intermetallic Cs2PdBi2(010) surface (space group Cmcm), 15.1 Å film by GGA-PBEsol => calculated band gap 0.4 eV
MgAu2Sn (space group Fm-3m), (110) surface, 9.5 Å film by optB86b-vdW => calculated band gap 0.0 eV
Br1 Ge2 I5 Sr1 (space group Cm) by HSE => calculated band gap 2.9 eV
Cd2 Se1 Te2 Zn1 (space group Cm) by HSE => calculated band gap 1.6 eV
cadmium zinc oxide (CdZnO2) (space group Pna2_1), (100) surface, 11.8 Å film by HISS => calculated band gap 2.5 eV
rubidium lithium rhodium hydride (Rb2LiRhH6) (space group P-3m1) by r²SCAN+D3(BJ) => calculated band gap 3.7 eV
intermetallic Hf2RuRh(110) surface (space group P4/mmm), 9.1 Å film by DFT-LDA => calculated band gap 0.0 eV
lanthanum indium telluride (La4InTe3) (space group I4/mmm), (100) surface, 9.6 Å film by HSE12 => calculated band gap 0.0 eV